Compound  Space group  System  Theory  Result
CaLaLiIn  P-43m  -  r2SCAN meta-GGA  density of states within about 0.4 eV of the Fermi energy 0.758 states/eV per atom; ΔE relative to the F-43m configuration 29.20 meV per atom
CaInBr<sub>3</sub>  R3m  -  DFT (PBEsol)  second-order elastic constant C<sub>33</sub> 23.59 GPa; second-order elastic constant C<sub>44</sub> 12.31 GPa; Poisson's ratio (Hill) 0.310; speed of sound (longitudinal, polycrystalline) 2.799 km/s; transverse wave speed c<sub>T</sub> in a polycrystalline solid 1.470 km/s; Debye temperature Θ<sub>D</sub> from the average sound velocity 148.0 K
Cs<sub>2</sub>CrClBr<sub>5</sub>  I4mm  -1.2% (001) biaxial strain  PET-OMat-S (machine-learned potential)  E<sub>strain</sub> 0.329 meV per atom; average of the two in-plane principal stresses (tension taken as positive) -0.129 GPa
CsScMnCl<sub>6</sub>  P312  with the lattice vectors of CsScMnBr<sub>6</sub>  PBEsol+DMFT  maximum PM-phase persistent d-shell moment 4.898 μ_B; max. d-shell μ<sub>inst</sub> 4.908 μ_B
niobium disulphide  R-3m  +2.4% (0001) biaxial strain  SCAN+rVV10  density of states within about 0.2 eV of the Fermi energy 0.679 states/eV per atom; avg. Fermi velocity v<sub>F</sub> 4.184 10⁵ m/s
NiCu<sub>3</sub>Al<sub>3</sub>  R3m  -  vdW-DF2  density of states within about 0.2 eV of the Fermi energy 0.426 states/eV per atom
TmMg<sub>3</sub>  Pm-3m  -  PBEsol+SOC  density of states within about 0.2 eV of the Fermi energy 2.806 states/eV per atom; max. atomic spin moment m<sub>s</sub> 1.110 μ_B; highest atom-resolved orbital moment m<sub>L</sub> in absolute value 2.108 μ_B
TbPtC<sub>2</sub>  Amm2  uniaxially strained by -2% along [100]  PET-OMat-S (machine-learned potential)  E<sub>strain</sub> 2.685 meV per atom; uniaxial stress (tension positive) -2.787 GPa